Within r²SCANh, Zn31SnO16S16 in C2 is found to have a volume of 15.4 Å³/atom.
Within the study of adsorption in HSE06+D4 (starting from r²SCAN's structures), a (131)-oriented Zr6N5 surface in C2/m is found to have an adsorption energy of H by HSE06+D4 of -0.74 eV, an adsorption energy of OH by HSE06+D4 of -1.47 eV and an adsorption energy of H less that of OH by HSE06+D4 of 0.73 eV.
Within r²SCAN+rVV10, a neutral N vacancy in Pr2UN3 in C2/m (remark: 4f moments left out) is found to have a change of the net moment by a vacancy of 0.71 μB.
Within DFT-r2SCAN, Fe2Mn3Ge3 in P63/mcm is found to have a surface energy of the lowest termination of the easiest face of 0.98 J/m² and a work function of the lowest termination of the easiest face of 4.52 eV.